{"formula": "GdRh2H3", "sg": "R-3m", "xc": "r²SCAN", "maximum local moment m_max [Bohr magnetons]": 6.98, "magnetic polarization J [T]": 1.29, "absolute spin polarisation at the Fermi level [%]": 16, "E(lowest non-FM order) − E(FM) [meV per magnetic atom]": 1}
{"formula": "Co2BeSi", "sg": "#225", "xc": "r²SCAN", "maximum local moment m_max [Bohr magnetons]": 0.39, "magnetic polarization J [T]": 0.00, "absolute spin polarisation at the Fermi level [%]": 0.0, "E(lowest non-FM order) − E(FM) [meV per magnetic atom]": -10}
{"formula": "Li5CaEuBi3", "sg": "#107", "xc": "r²SCAN+rVV10", "maximum local moment m_max [Bohr magnetons]": 6.94, "magnetic polarization J [T]": 0.00, "E(lowest non-FM order) − E(FM) [meV per magnetic atom]": -3}
{"formula": "Hf2W3Fe", "sg": "#194", "xc": "r²SCAN", "maximum local moment m_max [Bohr magnetons]": 2.41, "magnetic polarization J [T]": 0.00, "absolute spin polarisation at the Fermi level [%]": 0.0, "E(lowest non-FM order) − E(FM) [meV per magnetic atom]": -29.8}
{"formula": "MnCo2B", "sg": "#82", "xc": "r²SCAN", "maximum local moment m_max [Bohr magnetons]": 2.98, "magnetic polarization J [T]": 1.81, "absolute spin polarisation at the Fermi level [%]": 38, "E(lowest non-FM order) − E(FM) [meV per magnetic atom]": 22.3}
{"formula": "BeMnWBr7", "sg": "C2221", "xc": "r²SCAN+U+rVV10", "maximum local moment m_max [Bohr magnetons]": 4.52, "magnetic polarization J [T]": 0.00}
{"formula": "Zr2WFe3", "sg": "#194", "xc": "GGA-PBE", "maximum local moment m_max [Bohr magnetons]": 1.53, "magnetic polarization J [T]": 0.00, "absolute spin polarisation at the Fermi level [%]": 0.0, "E(lowest non-FM order) − E(FM) [meV per magnetic atom]": -26}
{"formula": "Mn2CrHf2N5", "sg": "#11", "xc": "r²SCAN+rVV10", "maximum local moment m_max [Bohr magnetons]": 3.97, "magnetic polarization J [T]": 0.00, "E(lowest non-FM order) − E(FM) [meV per magnetic atom]": -115}
{"formula": "MnScSb2O6", "sg": "#1", "xc": "r²SCAN+rVV10", "remark": "the magnetic order is undecided", "maximum local moment m_max [Bohr magnetons]": 3.25, "magnetic polarization J [T]": 0.30, "E(lowest non-FM order) − E(FM) [meV per magnetic atom]": 0.0}
{"formula": "Mn3PdB4", "sg": "Pm", "xc": "r²SCAN", "maximum local moment m_max [Bohr magnetons]": 2.73, "magnetic polarization J [T]": 0.00, "absolute spin polarisation at the Fermi level [%]": 0.0, "E(lowest non-FM order) − E(FM) [meV per magnetic atom]": -10}
{"formula": "NiMnSb2O6", "sg": "#14", "xc": "GGA-PBE", "maximum local moment m_max [Bohr magnetons]": 2.41, "magnetic polarization J [T]": 0.00, "E(lowest non-FM order) − E(FM) [meV per magnetic atom]": -7.1}
{"formula": "Cu2FeVO4", "sg": "#11", "xc": "r²SCAN+U", "maximum local moment m_max [Bohr magnetons]": 3.97, "magnetic polarization J [T]": 0.00, "E(lowest non-FM order) − E(FM) [meV per magnetic atom]": -31}
{"formula": "ZrFe3B2", "sg": "#191", "xc": "GGA-PBE", "maximum local moment m_max [Bohr magnetons]": 0.99, "magnetic polarization J [T]": 0.49, "absolute spin polarisation at the Fermi level [%]": 50, "E(lowest non-FM order) − E(FM) [meV per magnetic atom]": 13}
{"formula": "CoNiPt4", "sg": "#12", "xc": "r²SCAN", "maximum local moment m_max [Bohr magnetons]": 2.22, "magnetic polarization J [T]": 0.63, "absolute spin polarisation at the Fermi level [%]": 48, "E(lowest non-FM order) − E(FM) [meV per magnetic atom]": 54}
{"formula": "KV4O5", "sg": "#1", "xc": "r²SCAN+U", "maximum local moment m_max [Bohr magnetons]": 2.20, "magnetic polarization J [T]": 0.00, "E(lowest non-FM order) − E(FM) [meV per magnetic atom]": -204}
{"formula": "CuAuF5", "sg": "#15", "xc": "GGA-PBE", "maximum local moment m_max [Bohr magnetons]": 0.61, "magnetic polarization J [T]": 0.00, "E(lowest non-FM order) − E(FM) [meV per magnetic atom]": -62}